Computed values

r²SCAN+rVV10 on rescaled r²SCAN geometries run on NbN (niobium nitride) [P-6m2, hexagonal], migration of the carbon interstitial, resting state: C_N + kicked-out N (remark: not checked against measurements) finished: E_m in the (001) plane (w/o ZPE) = 2.13 eV, energy barrier to diffusion parallel to the (001) plane with zero-point vibrational energy from r2SCAN = 2.06 eV
RPBE on rescaled r²SCAN geometries run on Ni2Si [Pnma], S migration by the interstitial mechanism (remark: not checked against measurements; the small cell strains the interstitial, raising its energy; the small cell strains the saddle, raising its energy; an unconverged hop may be higher) finished: E_m in the (001) plane (w/o ZPE) = 0.42 eV, energy barrier to diffusion parallel to the (001) plane with zero-point vibrational energy from r2SCAN = 0.41 eV
r²SCAN+rVV10 on rescaled r²SCAN geometries run on MoP (molybdenum phosphide) [P-6m2, hexagonal], migration of the carbon interstitial (remark: not checked against measurements) finished: E_m in the (001) plane (w/o ZPE) = 1.12 eV, energy barrier to diffusion parallel to the (001) plane with zero-point vibrational energy from r2SCAN = 1.12 eV